First-principles data

DD-PBE0 on HSE06 geometries gives a complex of a vacant oxygen site and a vacant tin site (Va_{O}–Va_{Sn}) in rutile SnO2 (P42/mnm) (charge -1, spin 1/2, about C1 symmetry, nucleus: Sn with 6 O at 1.97 to 2.10 Å, 3.82 Å from the atom with the most spin) (remark: the isotropic part lacks core polarization) an a_iso(¹¹⁹Sn) of 10.6 MHz and an anisotropic part (A∥ − a)/2 of the ¹¹⁹Sn hyperfine interaction of -0.50 MHz.